Calculated properties

Crystal & System & Functional & Remark & Result \\
\hline
a-Al$_{2}$O$_{3}$ with OH coverage of 7.2 nm⁻² & surface O atom (bonded to H and 2 Al; donating an H bond to O; 2.5 Å below the adsorbate-free surface's top heavy atom) beside intact adsorbed BH3, adsorbed at an areal density of 0.90/nm² & r²SCAN+rVV10 & one small patch, and a learned potential made the glass; the surface is metastable, as it has a lower form; a bond of the surface opens & bonded O–H distance 1.01 angstrom; smallest bonded O–Al distance 1.79 angstrom; distance from O to its farthest bonded Al neighbor 1.80 angstrom; H-to-acceptor separation in the H bond donated to oxygen 1.64 angstrom \\
α-cristobalite SiO2(101) with 4.9 single silanols per nm² & O atom (in C12H15HfO; bonded to H and Hf; accepting 2 H bonds from O) of the adsorbed product of the step O-Hf(MeCp)2(OMe)* + H2O + H2O → O-Hf(MeCp)2(OH)* + MeOH + H2O (earlier: Hf(MeCp)2Me(OMe) binds at O-H and loses Me as CH4), coverage 0.61 per nm² & r²SCAN+rVV10 & the product may have lower forms & bonded O–H distance 0.96 angstrom; bonded O–Hf distance 2.04 angstrom; shortest accepted hydrogen-bond distance r(H···A) with O as donor 1.74 angstrom; z − z(top heavy atom of the adsorbate-free surface) 1.4 angstrom \\
a-HfO$_{2}$ with OH coverage of 6.7 nm⁻² & surface O atom (bonded to H and Hf, and to Hf of the adsorbate; accepting an H bond from O; 1.7 Å below the adsorbate-free surface's top heavy atom) beside the adsorbed product of the step O-H* + Hf(NMe2)4 → O-Hf(NMe2)3* + HNMe2, adsorbed at an areal density of 0.84/nm² & r²SCAN+rVV10 & one small patch, and a learned potential made the glass; the product may have lower forms & bonded O–H distance 0.97 angstrom; bonded O–Hf distance 2.30 angstrom; oxygen–hafnium bond distance to the adsorbate 2.22 angstrom; H···A distance as acceptor A in O–H···A 1.84 angstrom \\